compound, space group, system, theory, remark, result
clean Cu(111), -, "surface Cu atom (bonded to 9 Cu, and to O of the adsorbate; 0.1 Å above the adsorbate-free surface's top heavy atom; one of 6 alike) beside reacted O3 (split into O2 (on Cu) and O (on Cu)), surface coverage 1.14 nm⁻²", r2SCAN on r2SCAN+rVV10 geometries, other products may be lower, ground-state Bader charge of Cu 0.21 e; q_Bader(Cu) with the core hole (hole charge included) 0.70 e; peak-to-peak variation of the initial-state copper 2p3/2 shift among like atoms 0.33 eV
monoclinic ZrO₂, "P2₁/c, #14", "pair made of a nitrogen dopant on an oxygen site and interstitial hydrogen, charge 0, at a 3-fold site of O, C1 symmetry, local vibrational mode: the highest of 2, mainly a stretch of N-H", PBEsol at r2SCAN's lattice, -, vibrational frequency in the harmonic approximation 3240 1/cm
undoped tetragonal ZrO₂ (P42/nmc) with charge-uncompensated vacancies on 4.69% of O sites, -, "no external stress, supercell composition Zr₃₂O₆₁", r2SCAN+rVV10, this method missed its lab check, "tr(ε^S)/3 (static, relative) 46.3; lowest principal static dielectric constant at constant strain 18.9; ε_2^S (static, ε_1^S ≤ ε_2^S ≤ ε_3^S, principal values) 57.7; largest principal low-frequency dielectric constant, clamped (fixed strain) 62.3"
"HfO₂ in the tetragonal P42/nmc structure with Mn replacing 6.25% of the cations, charge-balanced by vacancies on 3.12% of the O sites", -, "zero external stress, random alloy modelled by one Hf₃₀Mn₂O₆₂ SQS", GGA-PBEsol, "the same calculation in r2SCAN+rVV10 missed its lab check; the tetragonal cell is distorted, and is tetragonal only on average", "tr(ε^S)/3 (static, relative) 29.5; lowest principal static dielectric constant at constant strain 24.4; ε_2^S (static, ε_1^S ≤ ε_2^S ≤ ε_3^S, principal values) 28.5; largest principal low-frequency dielectric constant, clamped (fixed strain) 35.5"
surface-hydroxylated m-HfO₂(1̄11) (2.3 OH_t and 2.3 OH_br per nm²), -, "C atom (in C3H8HfN; bonded to 2 H, N and C) of the adsorbed product of the step O-H* + (O)2Hf(NEtMe)2* → (O)3Hf(NEtMe)* + HNEtMe (earlier: Hf(NEtMe)4 binds at O-H and loses NEtMe as HNEtMe, then the grafted group loses NEtMe as HNEtMe to another O-H), surface coverage 0.76 nm⁻²", HSE06 ΔSCF on r2SCAN+rVV10 geometries, not checked against measurements; the product may have lower forms, "carbon 1s core-electron binding energy shift (ΔCEBE) from C bonded to 2 H, N and C in gaseous tetrakis(ethylmethylamino)hafnium 0.04 eV"
gaseous [Nb(OH)5]2, -, -, PBE0-D3(BJ), -, molecular dipole 0.01 D; HOMO level -8.61 eV; calculated HOMO-LUMO energy gap 7.01 eV; zero-point correction 365.3 kJ/mol; S⦵(298 K) 560 J/(mol K); ω of the strongest IR band (harmonic) 3468 1/cm
gas-phase dissociation SnMe2Br → SnMe2 + Br, -, -, PBE0-D3(BJ)//ωB97X-D3(BJ), not checked against measurements, bond dissociation energy at 0 K 2.56 eV
a 5-layer stack of WSe2 in AbA BcB AbA CaC AcA stacking, -, "sites lettered from the bottom, anions in capitals", DFT-LDA, not checked against measurements, "unit-cell parameter frozen at the single-layer value 3.252 angstrom; Δφ (electrostatic potential in vacuum, above minus below) 64.6 mV; out-of-plane 2D polarization (positive upward) 0.572 pC/m"
"methylated amorphous SiO2 (a model of SiOCH), with 2.8 Si-CH3 and 1.4 OH per nm²", -, "(benzene)(1,3-cyclohexadiene)ruthenium adsorbed on a full inhibitor layer of (dimethylamino)trimethylsilane (bound by SiMe3(NMe2) + H* → SiC3H9* + C2H7N; 0.7 per nm²), 1.45 nm² cell, gas at 10 Pa", transition-state theory on rev-vdW-DF2//r2SCAN+rVV10, not checked against measurements; one patch of a glass that a learned potential made; the slab may have a lower form; with estimated vibrations, "log10 θ_mol,eq (fractional, non-reactive) at 250 °C -9.3"
aqueous conversion of [Zr(C₂H₃O₂)(OH)₃(H₂O)₂] and C₂H₄O₂ into [Zr(C₂H₃O₂)₂(OH)₂(H₂O)] with elimination of 2 H₂O, -, "ligand, in any protonation state: acetate", ωB97M-V/SMD//B3LYP-D4 with no outer waters, "not checked against measurements, and ωB97M-V/SMD's mean absolute error on binding constants is 8.1 log units", decadic logarithm of K_eq at 25 °C 4.4; standard-state reaction Gibbs free energy (25 °C) -25.3 kJ/mol
NH₂/NH-terminated β-Si₃N₄(0001) with 6.0 NH₂ nm⁻² and 6.0 NH nm⁻², -, "surface N atom (bonded to H and Si, and to Si of the adsorbate; donating an H bond to N; level with the adsorbate-free surface's top heavy atom) beside the adsorbed product of the step N-H* + Si2Cl6 → N-Si(SiCl3)Cl2* + HCl (SiCl3 = trichlorosilyl), surface coverage 0.67 nm⁻²", HSE06 ΔSCF on r2SCAN+rVV10 geometries, "its lab check passed, but had no case like this; the product may have lower forms", "N 1s BE (vs. E_vac of the adsorbate-free surface, one-point calibration to experiment) 401.76 eV; N 1s binding energy shift relative to the substrate peak 1.33 eV"
adlayer of MoCp on Mo(110), -, in-plane cell area 1.12 nm², rev-vdW-DF2, not checked against measurements; lies above a mixture of thinner and denser layers in rev-vdW-DF2, "average formation energy per adsorbate with respect to solid Mo, CH₄ gas and H₂ gas, 1.8 adsorbates/nm² 4.46 eV"
the reaction Co(tmeda)Cl2* → Co(CH3N(CH2)CH2CH2N(CH3)CH3)Cl2* + H* on Co/Si-terminated CoSi(100), -, tmeda: tetramethylethylenediamine, r2SCAN+rVV10//rev-vdW-DF2, "the same calculation in rev-vdW-DF2 missed its lab check; the energy of spin polarization is rev-vdW-DF2's; the barrier may be far too high, as the path may not begin at the reactant's lowest pose; the slab's lower magnetic state isn't used", activation energy from the adsorbed reactant 1.28 eV
Rh–hfac bond cleavage on Rh(111) (Rh(hfac)(CO)₂* → Rh(CO)₂* + hfac*), -, hfac: hexafluoroacetylacetonate, RPBE//rev-vdW-DF2, this method puts whole depositions too far uphill, reaction energy at infinite separation of the adsorbed species 0.11 eV
pair of neutral V and Cd atoms in vacuum, -, "collision: head-on, energy: CM frame, electronic state: lowest found", scalar-relativistic ωB97M-V, not checked against measurements, distance of closest approach r_0 at E = 1000 eV 0.604 angstrom; distance of closest approach r_0 at E = 3000 eV 0.4198 angstrom
Ru, "P6₃/mmc, #194", "isolated 1.71 nm thick (0001) slab, 8 layers of atoms, upper face decorated with ordered oxygen adatoms (7.9 nm⁻²), J ∥ [112̄0], T = 300 K", r²SCAN, not checked against measurements, G_ball/W (ΔE_F = -0.2 eV) 27.5 G₀/nm; G_ball/W (ΔE_F = -0.1 eV) 26.8 G₀/nm; G_ball/W (ΔE_F = +0.1 eV) 28.3 G₀/nm; G_ball/W (ΔE_F = +0.2 eV) 28.8 G₀/nm
"TiO₂:Al (rutile, 2 Al_Ti + 1 V_O in 16 f.u.)", -, "SQS, no configurational averaging, zero stress, space group: Cm, axes: ideal rutile cell, a ≤ b", PBEsol on r2SCAN+rVV10 geometries, not checked against measurements, ⟨Z*_aa⟩ of O -2.79 e; mean oxygen dynamical effective charge along the b axis -2.79 e; site-averaged BEC of O along c -3.36 e
gas-phase reaction Zr(MeCp)Et3 → Zr(MeCp)HEt2 + C2H4, -, -, PBE0-D3(BJ)//ωB97M-V, not checked against measurements; the saddle lies below the separated products, "ΔH‡ (298 K), one step 102.3 kJ/mol"
Ta(110) with one Ta atom 2.2 Å below the surface replaced by Ti, -, -, r2SCAN+rVV10 on rescaled rev-vdW-DF2 geometries, the same calculation in rev-vdW-DF2 missed its lab check on pure metals, "E_f(Ti_Ta) with respect to solid Ti and Ta 0.13 eV; solute segregation energy (zero at the corresponding site 4.6 Å deep, negative where this site is more stable) -0.04 eV"
polar dissociation of an isolated AlF(OH)₂ molecule to Al(OH)₂⁺ and F⁻ by electron impact, -, -, ωB97M-V//ωB97X-D3(BJ), not checked against measurements; a structure keeps a stray imaginary mode, thermochemical onset at 0 K 10.59 eV
Al₈Mo₃, "C2/m, #12", "aluminum vacancy defect, cell_angle_beta 101", r2SCAN + transition-state theory with r2SCAN vibrations, this method missed its lab check on diffusion in compounds; the path runs obliquely to this direction, log10 of the defect diffusion coefficient along the c axis in cm²/s at 300 °C -12.8
InGaZnO₄, "P2/m, #10", "pair made of a gallium-on-zinc antisite defect and an indium vacancy defect, Ga and Zn ordered in rows, charge -2, on the In site with 6 O at 2.15 to 2.21 Å, atom: O with 1 Ga at 1.82 Å and 2 In at 2.11 Å, 1.8 Å from the defect", r2SCAN ΔSCF, such values missed their lab check, ΔE_B(O 1s) relative to the same site in the perfect lattice -0.89 eV; O 1s binding energy minus its site-averaged value in the defect-free lattice -1.12 eV; initial-state contribution to the O 1s core-level shift relative to the same site in the perfect crystal -1.13 eV; core-hole screening component of the oxygen 1s XPS chemical shift vs. the same crystallographic site in the defect-free crystal 0.24 eV
"bare Co(0001) versus methylated amorphous SiO₂ (a model of SiOCH), with 2.8 Si-CH₃ and 1.4 OH per nm²", -, "initial uptake of bis(ethylcyclopentadienyl)ruthenium after the inhibitor 3-hexyne (100 Pa; a full layer wherever it stays), precursor supplied at 10 Pa", transition-state theory on r2SCAN+rVV10 (no better than guessing on published processes), "this method missed its lab check on sticking probabilities; first steps on ideal surfaces, not a film's selectivity; one patch of a glass that a learned potential made; the slab may have a lower form; this approach missed its lab check on selectivity; uptake on Co(0001) is rough; uptake on SiOCH may be too high", log10 of the ratio of the uptake rate on Co(0001) to that on SiOCH at 250 °C 0.0; log10 of the ratio of the uptake rate on Co(0001) to that on SiOCH at 350 °C -0.9
wurtzite Al0.67Sc0.33N with La on 12.5% of the cation sites, -, "stress-free, one quasi-random Al26Sc16La6N48 cell, uniform polarization reversal through the layered hexagonal structure", r2SCAN+rVV10, not checked against measurements, ferroelectric switching barrier 136.8 meV per formula unit; end-point energy difference of the switching path (final minus initial) at fixed dopant arrangement 21.6 meV per formula unit; half the switched polarization along c 100.6 μC cm⁻²